Simulation summary

With PBEsol + non-self-consistent spin-orbit coupling on rescaled r²SCAN geometries, we obtain for a free-standing (110) slab, 1.14 nm thick, of WSi2 [I4/mmm, tetragonal] (5-atomic-layer slab, ordered Cl adsorption on the top side at a coverage of 5.6 × 10¹⁴ atoms/cm², conduction along [1-1-1] at 300 K) (remark: not checked against measurements) a ballistic conductance per unit width at E − E_F = -0.2 eV of 6.09 G₀/nm, a ballistic conductance per unit width at E − E_F = -0.1 eV of 6.28 G₀/nm, a ballistic conductance per unit width at E − E_F = +0.1 eV of 5.69 G₀/nm and a ballistic conductance per unit width at E − E_F = +0.2 eV of 5.57 G₀/nm.